Simulation summary

CsCaPS4 [P21/m, No. 11] by r2SCAN+rVV10 -> E_hull 0.0 meV atom⁻¹, atomisation energy per atom 4.06 eV atom⁻¹, density 2.95 g/cm³